With DFT (r2SCAN), we obtain for VMo2S4 (space group No. 2) a ρ of 5.31 g cm⁻³, an E_compound − E_competing phases of 12 meV per atom and a cohesive energy of the solid of 4.96 eV/atom.

With r²SCAN+rVV10, we obtain for K2PtS2 (space group P-62m) a magnetic moment per atom of 0.00 μB per atom.

With PET-MAD, harmonic (on a structure that the potential relaxed and DFT didn't), we obtain for SrAu2C4N4 (space group P4/mmm) a wavenumber of the lowest-lying q = 0 optical phonon computed with an ML potential (negative for an unstable mode) of 48 cm^-1, a highest Γ-point phonon frequency without LO-TO splitting (machine-learning potential) of 2153 cm^-1, a lowest phonon frequency at cell-doubling wavevectors from a machine-learning potential (negative if imaginary) of -49 cm^-1, a most negative phonon frequency (MLIP, 0 if no imaginary modes) of -49 cm^-1 and a phonon ω_max (MLIP) of 2153 cm^-1.

With GW (G₀W₀@r²SCAN), we obtain for SnGeS2 (space group P21/c) a theoretical electronic band gap of 1.79 eV.

With hybrid DFT (HSE06), we obtain for rubidium manganese trichloride (space group No. 221) a formation enthalpy of -1.84 eV/atom. Experiment gives RbMnCl3 (hexagonal, hexagonal BaTiO3 type, P63/mmc) a formation enthalpy of -224.7 kcal/mol (298 K, solution calorimetry).

With r²SCAN+rVV10, we obtain for NaSi2O4(OH) (space group No. 4) a ρ of 2.41 g cm⁻³, an E_compound − E_competing phases of 22 meV per atom and a cohesive energy of the solid of 5.60 eV/atom.

With r²SCAN+rVV10, we obtain for NH4CoF3 (space group No. 140) a maximal altermagnetic spin-splitting energy of 0.02 eV, a mean altermagnetic band splitting of 0.003 eV and an altermagnetic (AM) stabilisation energy ΔE = min(E_non-AM) − min(EAM) of 60.7 meV per magnetic atom.

With DFT (r2SCAN), we obtain for BaSF (space group No. 12) a magnetic moment per atom of 0.00 μB per atom.